Computed values

According to HSEsol, B₂TaNbO₈ (I4̄m2) (remark: doubtful: it includes the strain energy of another functional's geometry) has an energy of mixing from BNbO4 and BTaO4 in the I41/amd structure of -0.178 meV/atom.